Q: What does DFT (r2SCAN) give for the recoil ejection of H from the surface of clean Si(100)-p(2×2) buckled-dimer surface after addition of 3.4 H atoms per nm² (H knocked outward at 0° to the surface normal, no atom higher, 1 H-Si bond to the substrate, 1.18 nm² supercell at 0 K)?
A: The H–Si bond length to the surface before the recoil is 1.49 Å and the Bader charge on the kicked H atom before the kick is -0.61 e.